DFT results

[LDA] CrCuSeTe in No. 156, +0.8% uniaxial strain along [0001]: electronic density of states near the Fermi level (within about 0.2 eV) = 0.261 states/eV per atom, mean carrier speed at the Fermi energy = 3.316 10⁵ m/s, spin polarization near EF = 67.57 %, largest single-site spin moment (m_max) = 3.212 μ_B